Calculated properties

## Mg3AsP in Cmme
PBEsol results
hole conductivity effective mass (directional harmonic mean): 0.468 m₀
shear modulus (VRH average): 36.09 GPa
VRH-averaged elastic modulus E: 89.12 GPa
highest phonon frequency at q = 0 for the cell used in the calculation: 371.6 1/cm
Poisson's ratio (Hill): 0.235
aggregate compressional wave velocity VP: 6.262 km s⁻¹

## AuCuSn2 intermetallic in No. 164
PET-OMat-S (machine-learned potential) results
E_f: -0.13 eV atom⁻¹

## CsKCd2Cl6 in Fm-3m
revPBE+D3(BJ) results
remark: doubtful: the cell and its end members may not have kept one structure
mixing energy relative to CsCdCl3 and KCdCl3 in the Pm-3m structure: 1.180 meV per atom

## GeSiO4 in Pc, Ga substituting for Si, 1 in 4
PBE results
remark: doubtful: the run may have ended in a false, metastable or unconverged electronic or spin state
net spin magnetic moment per cell: 0.414 μB
maximum local spin moment: 0.122 μB

## ordered In0.8Ga0.2P in No. 160
r2SCAN results
unit cell dimension a: 4.113 Å
lattice constant c: 50.49 Å
density ρ: 4.605 g/cc
mean distance to the closest neighbouring atom: 2.495 Å
shortest nearest-neighbor distance: 2.360 Å

## Ga2Al3P4As in No. 8, (010) face, 5.8 Å film
HSE06@PBE results
conduction band minimum below the vacuum level: 4.89 eV

## InSbSe2Te, atomically thin sheet
PBE+D3 results
remark: doubtful
ionisation energy: 5.73 eV

## ordered Sn0.5Si0.5O2 in No. 65, (010) face, 6.5 Å film
PBE+D3(BJ) results
ionisation energy: 7.38 eV

## Ru3TiAl2 in P-3m1
MS2 results
remark: doubtful: it includes the strain energy of another functional's geometry
E_f: -0.76 eV atom⁻¹

## tantalum niobium nitride (TaNbN) in No. 129
PET-MAD-S 1.6 (machine-learned potential) results
bulk modulus B0: 244 GPa

## ordered Sn0.25Ge0.75 in No. 160, (11-20) face, 8.4 Å film, hydrogen-capped
PBEsol results
ionisation energy: 4.45 eV

## Bi2InSbTe6, neutral Te vacancy (next to 1 Bi and 2 Sb) in a sheet, 20-atom cell
PBE results
vertical height h between the lowest and highest atoms: 7.772 Å
mean radial displacement of the defect's first coordination shell (positive outward): -0.007 Å
largest atomic shift in the host crystal: 0.566 Å

## rubidium potassium sodium sulfide (Rb2KNaS6) in No. 8
WC results
remark: doubtful: it includes the strain energy of another functional's geometry
E_f: -0.79 eV atom⁻¹

## Al2AsBi in No. 160
r2SCAN results
remark: doubtful: so small a gap may close between the k-points
calculated band gap Eg: 0.10 eV

## ordered CdS0.5Se0.5 in No. 160
LDA results
remark: doubtful: it includes the strain energy of another functional's geometry
E_f: -0.57 eV atom⁻¹

## ordered Mg0.75Zn0.25O in No. 65, Al at the Zn position (Al_Zn), 1 in 4
PBE results
unit cell dimension a: 6.046 Å
lattice constant b: 8.581 Å
lattice constant c: 3.031 Å
mean dopant–neighbour distance over the 6 closest atoms: 2.003 Å
volumetric strain based on volume per atom: 0.982 %

## GaAlNAs in No. 156, S at the As position (S_As), 25% S
PBEsol results
unit cell dimension a: 3.497 Å
lattice constant c: 5.989 Å
mean dopant–neighbour distance over the 4 closest atoms: 2.361 Å
volumetric strain based on volume per atom: -1.208 %

## TaMoS4 in Pm
PBE+D3(BJ) results
cell volume per atom: 17.8 Å³/atom

## indium gallium aluminum nitride (InGaAlN3) in No. 156, Zn at the Ga position (Zn_Ga), 1 in 4
PBEsol+D3(BJ) results
calculated largest energy gap near the Fermi level: 1.128 eV
calculated energy gap between occupied and unoccupied states: 0.000 eV

## InAlN2 in Pmn21, neutral H interstitial, 32-atom cell, from the pure elements
RPBE results
remark: doubtful: it includes the strain energy of another functional's geometry
defect formation energy: 1.69 eV

## indium gallium zinc oxide (InGaZnO4) in No. 160, neutral vacancy on the Zn sublattice (V_Zn), 28-atom cell
PBEsol results
net spin magnetic moment per cell: 2 μB
maximum local spin moment: 0.406 μB

## beryllium tin phosphide (BeSnP2) in No. 122, (110) face, 7.6 Å film
r2SCAN+D3(BJ) results
γ_surf: 1.16 J m⁻²

## In6P3Sb2As in Cm
PBEsol results
bulk modulus B0: 54 GPa

## HfSnS2Se2 in No. 10
r2SCAN+D3(BJ) results
average interlayer spacing: 6.090 Å

## Nb2AlC MAX phase, neutral C self-interstitial (C_i), under -0.75% of biaxial strain in the (0001) plane (on the ordered crystal's own axes), 32-atom cell, from the pure elements
PET-OMAD-S (machine-learned potential) results
defect formation energy: 1.02 eV

## ordered Ga0.4Al0.6Sb in No. 8, (010) face, 8.8 Å film
PBE results
mean distance to the closest neighbouring atom: 2.682 Å
film thickness t from the outermost nuclear positions: 7.222 Å
shortest nearest-neighbor distance: 2.669 Å

## PbHCl in No. 194, (11-20) face, 3.9 Å film
PBEsol results
ionisation energy: 4.89 eV

## In3SbP2 in No. 119
PBE results
cell volume per atom: 29.6 Å³/atom

## Mn2CoAuAl4 intermetallic in No. 47
PBEsol results
magnetization M: 0.52 μ_B/atom

## Ga6N3P2As in No. 1
PBEsol+D3(BJ) results
DOS near EF (about ±0.4 eV): 0.051 states/eV per atom

## Cd2HgS2Te in No. 156, (11-20) face, 8.6 Å film
PW91 results
remark: doubtful: it includes the strain energy of another functional's geometry
γ_surf: 0.17 J m⁻²

## 2H-CuAlO2 in No. 194, neutral Cu on the Al site (Cu_Al), 32-atom cell, from the pure elements
MACE-MPA-0 (machine-learned potential) results
defect formation energy: 6.42 eV